Crystal; Symmetry; Functional; Result
Ba2Zn7F18; P-1, no. 2; DFT (r2SCAN); "root-mean-square displacement of Ba along one axis at 0 K 0.040 Å; root-mean-square displacement of Zn along one axis at 0 K 0.043 Å; root-mean-square displacement of F along one axis at 0 K 0.064 Å"
InAl2CrS6; C2/c, no. 15; DFT (r2SCAN); "root-mean-square displacement of In along one axis at 0 K 0.040 Å; root-mean-square displacement of Al along one axis at 0 K 0.051 Å; root-mean-square displacement of Cr along one axis at 0 K 0.042 Å; root-mean-square displacement of S along one axis at 0 K 0.052 Å"
Ba2HBr2F; P-4m2, no. 115; r2SCAN+rVV10; "root-mean-square displacement of Ba along one axis at 0 K 0.039 Å; root-mean-square displacement of H along one axis at 0 K 0.145 Å; root-mean-square displacement of Br along one axis at 0 K 0.050 Å; root-mean-square displacement of F along one axis at 0 K 0.066 Å"
Sc4SbN3; P63/mmc, no. 194; DFT (r2SCAN); "root-mean-square displacement of Sc along one axis at 0 K 0.040 Å; root-mean-square displacement of Sb along one axis at 0 K 0.035 Å; root-mean-square displacement of N along one axis at 0 K 0.053 Å"
Ca2PbAlF9; P-1, no. 2; r2SCAN+rVV10; "root-mean-square displacement of Ca along one axis at 0 K 0.046 Å; root-mean-square displacement of Pb along one axis at 0 K 0.037 Å; root-mean-square displacement of Al along one axis at 0 K 0.045 Å; root-mean-square displacement of F along one axis at 0 K 0.063 Å"
BaSrTa2O7; Immm; DFT (r2SCAN); "root-mean-square displacement of Ba along one axis at 0 K 0.038 Å; root-mean-square displacement of Sr along one axis at 0 K 0.040 Å; root-mean-square displacement of Ta along one axis at 0 K 0.027 Å; root-mean-square displacement of O along one axis at 0 K 0.058 Å"
CoMnSc2O6; P21/c, no. 14; r2SCAN+U; "root-mean-square displacement of Co along one axis at 0 K 0.039 Å; root-mean-square displacement of Mn along one axis at 0 K 0.034 Å; root-mean-square displacement of Sc along one axis at 0 K 0.043 Å; root-mean-square displacement of O along one axis at 0 K 0.054 Å"
Rb2PtS2; Immm, no. 71; r2SCAN+rVV10; "root-mean-square displacement of Rb along one axis at 0 K 0.051 Å; root-mean-square displacement of Pt along one axis at 0 K 0.033 Å; root-mean-square displacement of S along one axis at 0 K 0.053 Å"
La4Ge3; I-43d, no. 220; DFT (r2SCAN); "root-mean-square displacement of La along one axis at 0 K 0.039 Å; root-mean-square displacement of Ge along one axis at 0 K 0.046 Å"
Zr8C4O; P-4m2, no. 115; DFT (r2SCAN); "root-mean-square displacement of Zr along one axis at 0 K 0.034 Å; root-mean-square displacement of C along one axis at 0 K 0.054 Å; root-mean-square displacement of O along one axis at 0 K 0.057 Å"
Pr(HCO2)3; R3m, no. 160; DFT (r2SCAN); "root-mean-square displacement of Pr along one axis at 0 K 0.033 Å; root-mean-square displacement of H along one axis at 0 K 0.151 Å; root-mean-square displacement of C along one axis at 0 K 0.064 Å; root-mean-square displacement of O along one axis at 0 K 0.067 Å"
pyrite-type NiS2; -; DFT (r2SCAN); "root-mean-square displacement of Ni along one axis at 0 K 0.043 Å; root-mean-square displacement of S along one axis at 0 K 0.046 Å"
CaFe2O4-type BaDy2O4; -; DFT (r2SCAN); "root-mean-square displacement of Ba along one axis at 0 K 0.035 Å; root-mean-square displacement of Dy along one axis at 0 K 0.030 Å; root-mean-square displacement of O along one axis at 0 K 0.057 Å"
RbMnSb; P4/nmm, no. 129; r2SCAN+rVV10; "root-mean-square displacement of Rb along one axis at 0 K 0.052 Å; root-mean-square displacement of Mn along one axis at 0 K 0.050 Å; root-mean-square displacement of Sb along one axis at 0 K 0.041 Å"
Sr3CuIrO6; C2/c, no. 15; DFT (r2SCAN); "root-mean-square displacement of Sr along one axis at 0 K 0.039 Å; root-mean-square displacement of Cu along one axis at 0 K 0.041 Å; root-mean-square displacement of Ir along one axis at 0 K 0.026 Å; root-mean-square displacement of O along one axis at 0 K 0.057 Å"
MgMo2O7; P21/c, no. 14; DFT (r2SCAN); "root-mean-square displacement of Mg along one axis at 0 K 0.052 Å; root-mean-square displacement of Mo along one axis at 0 K 0.038 Å; root-mean-square displacement of O along one axis at 0 K 0.069 Å"
Cs2S2O8; P21/c; DFT (r2SCAN); "root-mean-square displacement of Cs along one axis at 0 K 0.052 Å; root-mean-square displacement of S along one axis at 0 K 0.054 Å; root-mean-square displacement of O along one axis at 0 K 0.078 Å"
Ba4Gd2Cd3S10; Cmc21, no. 36; r2SCAN+rVV10; "root-mean-square displacement of Ba along one axis at 0 K 0.040 Å; root-mean-square displacement of Gd along one axis at 0 K 0.036 Å; root-mean-square displacement of Cd along one axis at 0 K 0.046 Å; root-mean-square displacement of S along one axis at 0 K 0.054 Å"
Sr2Fe2OS2F2; I4/mmm; DFT (r2SCAN); "root-mean-square displacement of Sr along one axis at 0 K 0.042 Å; root-mean-square displacement of Fe along one axis at 0 K 0.049 Å; root-mean-square displacement of O along one axis at 0 K 0.064 Å; root-mean-square displacement of S along one axis at 0 K 0.053 Å; root-mean-square displacement of F along one axis at 0 K 0.061 Å"
K2SrCeSe4; P2/m, no. 10; r2SCAN+rVV10; "root-mean-square displacement of K along one axis at 0 K 0.063 Å; root-mean-square displacement of Sr along one axis at 0 K 0.044 Å; root-mean-square displacement of Ce along one axis at 0 K 0.036 Å; root-mean-square displacement of Se along one axis at 0 K 0.046 Å"
sillenite-type Bi12SiO20; -; DFT (r2SCAN); "root-mean-square displacement of Bi along one axis at 0 K 0.034 Å; root-mean-square displacement of Si along one axis at 0 K 0.043 Å; root-mean-square displacement of O along one axis at 0 K 0.062 Å"
CuGa3P2Se2; P-4m2; DFT (r2SCAN); "root-mean-square displacement of Cu along one axis at 0 K 0.052 Å; root-mean-square displacement of Ga along one axis at 0 K 0.042 Å; root-mean-square displacement of P along one axis at 0 K 0.047 Å; root-mean-square displacement of Se along one axis at 0 K 0.041 Å"
NbFeRuAl; F-43m; DFT (r2SCAN); "root-mean-square displacement of Nb along one axis at 0 K 0.031 Å; root-mean-square displacement of Fe along one axis at 0 K 0.037 Å; root-mean-square displacement of Ru along one axis at 0 K 0.030 Å; root-mean-square displacement of Al along one axis at 0 K 0.046 Å"
SrZnOS; Cmc21, no. 36; DFT (r2SCAN); "root-mean-square displacement of Sr along one axis at 0 K 0.043 Å; root-mean-square displacement of Zn along one axis at 0 K 0.045 Å; root-mean-square displacement of O along one axis at 0 K 0.058 Å; root-mean-square displacement of S along one axis at 0 K 0.052 Å"